First-principles data

Ru (space group P63/mmc), free-standing 1.35 nm thick (11-20) film, 10 atomic layers, 300 K, current along [0001] by PBEsol on rescaled r2SCAN geometries (remark: not checked against measurements; functionals differ widely on its moments) -> Sharvin conductance per unit width 18.8 G₀/nm, ballistic conductance per unit area 1.08 ×10¹⁵ S/m², ballistic conductance per unit area normalised by its bulk value 0.639, conductivity ratio σ/σ_bulk assuming equal, constant relaxation times 0.320, majority-spin fraction of the ballistic conductance 49 %